{"compound": "TaPtGa", "space_group": "F-43m", "method": "DFT (r2SCAN)", "Voigt–Reuss–Hill shear modulus [GPa]": 77.96, "VRH-averaged elastic modulus E [GPa]": 206.3, "elastic stiffness c11 [GPa]": 263.1, "elastic stiffness c12 [GPa]": 159.6, "elastic stiffness c44 [GPa]": 102.6}
{"compound": "AuAl3P4", "space_group": "P3m1, trigonal", "method": "PET-OMat-S (machine-learned potential)", "Voigt–Reuss–Hill shear modulus [GPa]": 30.32, "VRH-averaged elastic modulus E [GPa]": 80.85, "elastic stiffness c11 [GPa]": 129.2, "elastic stiffness c12 [GPa]": 62.29, "elastic stiffness c13 [GPa]": 47.63, "elastic stiffness c33 [GPa]": 154.1}
{"compound": "V2Rh", "space_group": "Fd-3m", "method": "PET-OMat-S (machine-learned potential)", "Voigt–Reuss–Hill shear modulus [GPa]": 96.50, "VRH-averaged elastic modulus E [GPa]": 248.2, "elastic stiffness c11 [GPa]": 286.4, "elastic stiffness c12 [GPa]": 146.6, "elastic stiffness c44 [GPa]": 119.8, "Hill-averaged Poisson ratio": 0.286}
{"compound": "ordered Rb0.8Li0.2I", "space_group": "R-3m, rhombohedral", "method": "MACE-MPA-0 (machine-learned potential)", "Voigt–Reuss–Hill shear modulus [GPa]": 2.57, "VRH-averaged elastic modulus E [GPa]": 7.23, "elastic stiffness c11 [GPa]": 13.46, "elastic stiffness c12 [GPa]": 12.81, "elastic stiffness c13 [GPa]": 9.98, "elastic stiffness c33 [GPa]": 22.11}
{"compound": "CaHe2TiF6", "space_group": "Fm-3m, cubic", "method": "DFT-PBEsol", "Voigt–Reuss–Hill shear modulus [GPa]": 25.60, "VRH-averaged elastic modulus E [GPa]": 67.43, "elastic stiffness c11 [GPa]": 156.5, "elastic stiffness c12 [GPa]": 13.87, "elastic stiffness c44 [GPa]": 10.72}
{"compound": "ordered Sc0.25Al0.5Ga0.25N", "space_group": "Pmm2, orthorhombic", "method": "PET-MAD-S 1.6 (machine-learned potential)", "Voigt–Reuss–Hill shear modulus [GPa]": 92.37, "VRH-averaged elastic modulus E [GPa]": 237.3, "Hill-averaged Poisson ratio": 0.284, "longitudinal sound velocity v_l (polycrystalline) [km/s]": 8.735, "polycrystalline shear wave velocity [km/s]": 4.795, "θ_D^el [K]": 702.9}
{"compound": "TiGe2O6", "space_group": "P-31m", "method": "rigid-ion Morse (force field)", "Voigt–Reuss–Hill shear modulus [GPa]": 130.9, "VRH-averaged elastic modulus E [GPa]": 332.6, "elastic stiffness c11 [GPa]": 456.9, "elastic stiffness c12 [GPa]": 177.3, "elastic stiffness c13 [GPa]": 135.6, "elastic stiffness c33 [GPa]": 379.5}
{"compound": "Ca3AsFBr2", "space_group": "P4/mmm, tetragonal", "method": "SevenNet-0 (machine-learned potential)", "Voigt–Reuss–Hill shear modulus [GPa]": 21.10, "VRH-averaged elastic modulus E [GPa]": 53.50, "elastic stiffness c11 [GPa]": 86.97, "elastic stiffness c12 [GPa]": 16.57, "elastic stiffness c13 [GPa]": 13.76, "elastic stiffness c33 [GPa]": 83.83}
{"compound": "NaCaCdP", "space_group": "F-43m, cubic", "method": "PET-OMAD-S (machine-learned potential)", "Voigt–Reuss–Hill shear modulus [GPa]": 18.70, "VRH-averaged elastic modulus E [GPa]": 48.27, "elastic stiffness c11 [GPa]": 64.95, "elastic stiffness c12 [GPa]": 25.15, "elastic stiffness c44 [GPa]": 17.94, "Hill-averaged Poisson ratio": 0.291}
{"compound": "Ti6SeO5", "space_group": "P-62m, hexagonal", "method": "hybrid DFT (HSE06)", "Voigt–Reuss–Hill shear modulus [GPa]": 143.3, "VRH-averaged elastic modulus E [GPa]": 354.0, "largest normal-mode wavenumber at the simulation cell's Brillouin-zone center [1/cm]": 498.7, "mixing enthalpy with respect to P-6m2 TiO and P-6m2 TiSe [meV/atom]": 256.0, "Hill-averaged Poisson ratio": 0.235, "longitudinal sound velocity v_l (polycrystalline) [km/s]": 8.471}
{"compound": "GeGaAsSe", "space_group": "P3m1, trigonal", "method": "PET-OMAD-S+D3(BJ) (machine-learned potential)", "Voigt–Reuss–Hill shear modulus [GPa]": 27.66, "VRH-averaged elastic modulus E [GPa]": 68.03, "elastic stiffness c11 [GPa]": 108.2, "elastic stiffness c12 [GPa]": 27.21, "elastic stiffness c13 [GPa]": 21.20, "elastic stiffness c33 [GPa]": 49.73}
{"compound": "Y3PdAg2", "space_group": "P-3m1", "method": "PET-OMAD-S (machine-learned potential)", "Voigt–Reuss–Hill shear modulus [GPa]": 29.73, "VRH-averaged elastic modulus E [GPa]": 79.17, "elastic stiffness c11 [GPa]": 120.6, "elastic stiffness c12 [GPa]": 61.66, "elastic stiffness c13 [GPa]": 53.17, "elastic stiffness c33 [GPa]": 127.2}
{"compound": "Rh3P3I5Br", "space_group": "P31m", "method": "PET-MAD-S 1.6+D3(BJ) (machine-learned potential)", "Voigt–Reuss–Hill shear modulus [GPa]": 17.78, "VRH-averaged elastic modulus E [GPa]": 46.46, "elastic stiffness c11 [GPa]": 99.28, "elastic stiffness c12 [GPa]": 36.58, "elastic stiffness c13 [GPa]": 15.40, "elastic stiffness c33 [GPa]": 52.39}
{"compound": "Sr3NF3", "space_group": "Pm-3m", "method": "PET-OMAD-S (machine-learned potential)", "Voigt–Reuss–Hill shear modulus [GPa]": 48.31, "VRH-averaged elastic modulus E [GPa]": 116.6, "elastic stiffness c11 [GPa]": 148.4, "elastic stiffness c12 [GPa]": 25.11, "elastic stiffness c44 [GPa]": 41.01, "Hill-averaged Poisson ratio": 0.206}
{"compound": "CoPt3Si8", "space_group": "Cmmm, orthorhombic", "method": "PET-OMat-S (machine-learned potential)", "Voigt–Reuss–Hill shear modulus [GPa]": 19.36, "VRH-averaged elastic modulus E [GPa]": 55.72, "Hill-averaged Poisson ratio": 0.439, "longitudinal sound velocity v_l (polycrystalline) [km/s]": 4.774, "polycrystalline shear wave velocity [km/s]": 1.575, "θ_D^el [K]": 214.4}
{"compound": "SrLiAuGeS2Se2", "space_group": "P1", "method": "SevenNet-l3i5 (machine-learned potential)", "Voigt–Reuss–Hill shear modulus [GPa]": 10.70, "VRH-averaged elastic modulus E [GPa]": 28.04, "largest normal-mode wavenumber at the simulation cell's Brillouin-zone center [1/cm]": 386.4, "Hill-averaged Poisson ratio": 0.311, "longitudinal sound velocity v_l (polycrystalline) [km/s]": 2.835, "polycrystalline shear wave velocity [km/s]": 1.486}